Task: estimate the HSE06 result for the rubidium lithium bismuth chloride RbLi2BiCl6 (R-3).
Answer: calculated band gap Eg 4.8 eV

Task: estimate the AM05 result for a Ge-on-As substitution (GeAs) in palladium copper arsenide Pd7CuAs2 (I4/mmm) (site fraction 1/6).
Answer: D(E) averaged from about 0.4 eV below to about 0.4 eV above EF 0.476 states/eV per atom